DFT results

Nb$_{2}$Se (space group P4/nmm) by rVV10 => bulk modulus B 76 GPa
BeMg$_{2}$Zn$_{2}$SeTe$_{4}$ (space group Cm) by PET-OMat-S+D3(BJ) (machine-learned potential) => bulk modulus B 47 GPa